According to binary-encounter-Bethe (BEB) theory on Hartree-Fock orbitals with an ωB97M-V threshold, gaseous SiMe2Br2 (name: dibromodimethylsilane) (remark: not checked against measurements) has an electron-impact ionization rate coefficient (Maxwellian electrons, kT = 2 eV) of 3.6e-16 m³/s, an electron-impact ionization rate coefficient (Maxwellian electrons, kT = 3 eV) of 3.2e-15 m³/s, an electron-impact ionization rate coefficient (Maxwellian electrons, kT = 5 eV) of 2.2e-14 m³/s and an electron-impact ionization rate coefficient (Maxwellian electrons, kT = 10 eV) of 1.2e-13 m³/s.
At the binary-encounter-Bethe (BEB) theory on Hartree-Fock orbitals with an ωB97M-V threshold level, gaseous W(O)H2 (name: dihydridooxotungsten) (remark: not checked against measurements; Hartree-Fock's electronic state may differ from DFT's) shows an electron-impact ionization rate coefficient (Maxwellian electrons, kT = 2 eV) of 1.5e-16 m³/s, an electron-impact ionization rate coefficient (Maxwellian electrons, kT = 3 eV) of 1.3e-15 m³/s, an electron-impact ionization rate coefficient (Maxwellian electrons, kT = 5 eV) of 9.2e-15 m³/s and an electron-impact ionization rate coefficient (Maxwellian electrons, kT = 10 eV) of 4.8e-14 m³/s.
According to binary-encounter-Bethe (BEB) theory on Hartree-Fock orbitals with an ωB97M-V threshold, gaseous AsMe2 (name: dimethylarsenic) (remark: not checked against measurements) has an electron-impact ionization rate coefficient (Maxwellian electrons, kT = 2 eV) of 5.7e-16 m³/s, an electron-impact ionization rate coefficient (Maxwellian electrons, kT = 3 eV) of 3.5e-15 m³/s, an electron-impact ionization rate coefficient (Maxwellian electrons, kT = 5 eV) of 1.8e-14 m³/s and an electron-impact ionization rate coefficient (Maxwellian electrons, kT = 10 eV) of 8.1e-14 m³/s.
At the binary-encounter-Bethe (BEB) theory on Hartree-Fock orbitals with an ωB97M-V threshold level, gaseous MoO2FCl (name: chlorofluorodioxomolybdenum) (remark: not checked against measurements; Hartree-Fock's electronic state may differ from DFT's) shows an electron-impact ionization rate coefficient (Maxwellian electrons, kT = 2 eV) of 5.4e-17 m³/s, an electron-impact ionization rate coefficient (Maxwellian electrons, kT = 3 eV) of 7.1e-16 m³/s, an electron-impact ionization rate coefficient (Maxwellian electrons, kT = 5 eV) of 6.7e-15 m³/s and an electron-impact ionization rate coefficient (Maxwellian electrons, kT = 10 eV) of 4.7e-14 m³/s.